{"formula": "TlSrO₂Br(010) slab", "sg": "No. 11", "case": "8.7 Å thick", "xc": "PBEsol+D3(BJ)", "remark": "doubtful: it includes the strain energy of another functional's geometry", "E_surf [J m-2]": 0.6}
{"formula": "AgZrHf(110) slab", "sg": "No. 123", "case": "9.0 Å thick", "xc": "vdW-DF-cx", "remark": "doubtful: it includes the strain energy of another functional's geometry", "E_surf [J m-2]": 2.1}
{"formula": "GaCoMo(110) slab", "sg": "No. 216", "case": "11.8 Å thick", "xc": "r2SCAN+rVV10", "E_surf [J m-2]": 3.0}
{"formula": "YCu4Zn2", "sg": "I4/mmm", "case": "(100) surface, 12.7 Å film", "xc": "vdW-DF-cx", "remark": "doubtful: it includes the strain energy of another functional's geometry", "E_surf [J m-2]": 2.0}
{"formula": "SnGeSeTe(112̄0) slab", "sg": "No. 160", "case": "6.3 Å thick", "xc": "MACE-MPA-0 (machine-learned potential)", "E_surf [J m-2]": 0.3}
{"formula": "IrLa₂(101̄0) slab", "sg": "No. 164", "case": "14.6 Å thick", "xc": "PET-OMAD-S (machine-learned potential)", "E_surf [J m-2]": 0.9}
{"formula": "ZnCu₂Sr₂(100) slab", "sg": "No. 71", "case": "4.2 Å thick", "xc": "r2SCAN", "E_surf [J m-2]": 0.6}
{"formula": "GdVO4", "sg": "I41/a", "case": "(001) surface, 11.3 Å film", "xc": "r2SCAN", "E_surf [J m-2]": 0.8}
{"formula": "AgCs₃F₄(100) slab", "sg": "No. 71", "case": "6.0 Å thick", "xc": "HSE06", "E_surf [J m-2]": 0.3}
{"formula": "ZnMgSr(112̄0) slab", "sg": "No. 187", "case": "12.0 Å thick", "xc": "r2SCAN", "E_surf [J m-2]": 0.7}
{"formula": "CaRhCoP2", "sg": "I-4m2", "case": "(100) surface, 3.9 Å film", "xc": "optPBE-vdW", "remark": "doubtful: it includes the strain energy of another functional's geometry", "E_surf [J m-2]": 1.3}
{"formula": "Ti4MoIr5", "sg": "P4/mmm", "case": "(110) surface, 8.1 Å film", "xc": "r2SCAN", "E_surf [J m-2]": 2.6}
{"formula": "TaZrHf₂Si₂(110) slab", "sg": "No. 42", "case": "4.5 Å thick", "xc": "PBEsol", "E_surf [J m-2]": 2.3}
{"formula": "AlWV(112̄0) slab", "sg": "No. 156", "case": "8.7 Å thick", "xc": "PBEsol", "E_surf [J m-2]": 2.7}
{"formula": "Al₄Cu₂Co(100) slab", "sg": "No. 12", "case": "12.5 Å thick", "xc": "LDA", "remark": "doubtful: it includes the strain energy of another functional's geometry", "E_surf [J m-2]": 1.3}
{"formula": "Al₅Pd₄Mn(110) slab", "sg": "No. 123", "case": "6.4 Å thick", "xc": "SevenNet-0 (machine-learned potential)", "E_surf [J m-2]": 1.2}